When the (50-54) twin boundary in WC-type TaN is calculated with RPBE (remark: not checked against measurements; a lower structure may exist), the γ$_{GB}$ is 2.050 J m⁻².